Calculated properties

Task: estimate the a mean-field microkinetic model on rev-vdW-DF2 (worse than guessing on published processes) result for thermal ALD of NiSi2 on Si-terminated NiSi2(111) from NiCp(NO), then Si2Cl6, then H2 (doses: 10 Pa for 2 s then 100 Pa for 10 s then 100 Pa for 10 s, with 5 s purges) (remark: this model missed its lab check; growth from the precursor alone may be false; the model has no sink for the precursor's carbon, so any that stays limits growth; some by-products' volatility is assumed; saturation is unsure, as dense layers rebuild the surface; no growth of NiSi2, with solid SiO2 favoured; that may be false, as this functional puts deposition too far uphill; not yet steady).
Answer: net Ni deposition per ALD cycle at 300 °C 0.00 atoms/nm², net Si deposition per ALD cycle at 300 °C 0.035 atoms/nm², net Ni deposition per ALD cycle at 400 °C 0.022 atoms/nm² and net Si deposition per ALD cycle at 400 °C 0.044 atoms/nm²